InAl5N4P2 (Cm)
functional: GGA-PBEsol
cell parameter a: 12.77 Å
length of lattice vector b: 3.374 Å
c-axis length: 8.161 Å

NiIn6 (P4/mmm), point defect Al_{In} (site 3 of 3), 1 in 24
functional: r²SCAN
remark: doubtful: the cells may differ in a second way, such as a distortion that only some of them made, so their differences needn't come from the stated change
cell parameter a: 4.413 Å
c-axis length: 8.344 Å
volume change per atom: -0.591 %

La2Ni3PtGe4 (C222), Al substituting for Ge (site 1 of 3), 1 in 12
functional: r²SCAN
cell parameter a: 5.941 Å
length of lattice vector b: 5.953 Å
c-axis length: 9.953 Å
mean distance between the dopant and its 4 nearest neighbours: 2.450 Å
volume change per atom: 0.022 %

Ti2Pt3Zn2 (R-3m), point defect Al_{Zn}, 1 in 8
functional: r²SCAN
cell parameter a: 4.422 Å
c-axis length: 20.02 Å
mean distance between the dopant and its 11 nearest neighbours: 2.832 Å
volume change per atom: 0.231 %

KScS2 (R-3m), point defect As_{S}, 1 in 14
functional: r²SCAN
cell parameter a: 3.830 Å
c-axis length: 21.98 Å
mean distance between the dopant and its 3 nearest neighbours: 2.742 Å
volume change per atom: 1.204 %

InSiTe3 (P-31m), point defect Li_{In}, 1 in 6
functional: r2SCAN+D3(BJ)
cell parameter a: 7.037 Å
c-axis length: 7.149 Å
mean distance between the dopant and its 6 nearest neighbours: 3.005 Å
volume change per atom: -2.235 %

HfCrAl4 (Pmma)
functional: r²SCAN
cell parameter a: 7.607 Å
length of lattice vector b: 3.964 Å
c-axis length: 6.579 Å
mass density: 5.665 g/cc
average nearest-neighbor distance: 2.522 Å
closest atom–atom distance: 2.370 Å

Ta5NbC3 (P3m1)
functional: r²SCAN
cell parameter a: 6.228 Å
c-axis length: 14.85 Å

CuFeCl3Br (P1), Ni substituting for Fe, 1 in 4
functional: r²SCAN
cell parameter a: 5.485 Å
length of lattice vector b: 5.539 Å
c-axis length: 6.421 Å
mean distance between the dopant and its 4 nearest neighbours: 2.226 Å
volume change per atom: -0.644 %

Mn5Co3 (Cmmm)
functional: GGA-PBEsol
remark: doubtful
cell parameter a: 6.876 Å
length of lattice vector b: 6.932 Å
c-axis length: 3.447 Å

Pd3AgTe (P21/m)
functional: r²SCAN
cell parameter a: 4.923 Å
length of lattice vector b: 4.776 Å
c-axis length: 7.566 Å
mass density: 10.73 g/cc
average nearest-neighbor distance: 2.721 Å
lattice parameter β (conventional cell): 105.3 °

FeCo2Ga (Fm-3m), Be substituting for Fe, 1 in 8
functional: GGA-PBEsol
cell parameter a: 5.611 Å
mean distance between the dopant and its 8 nearest neighbours: 2.413 Å
volume change per atom: -1.346 %